Simulation summary

1. exchange reaction GaH2(CH3)(g) + SiH4(g) → GaH3(g) + SiH3CH3(g): ωB97M-V//ωB97X-D3(BJ) (remark: not checked against measurements) ΔH_rxn at 298 K -8.7 kJ/mol, Δ_rG(100 °C, 1 bar) -4.8 kJ/mol, Δ_rG(200 °C, 1 bar) -4.1 kJ/mol, Δ_rG(300 °C, 1 bar) -3.5 kJ/mol, Δ_rG(400 °C, 1 bar) -3.0 kJ/mol
2. gaseous Cr(CO)4(OH2)⁺, quartet, cation of: aquatetracarbonylchromium: ωB97X-D3(BJ) (remark: a ground state's spin is unsure) Cr(center)–C(ligand) distance 2.034 Å, Cr(center)–O(ligand) distance 2.216 Å, narrowest C–Cr–C angle 89 °, widest C–Cr–C angle 164 °, narrowest C–Cr–O angle 98 °, maximum C-Cr-O angle 99 °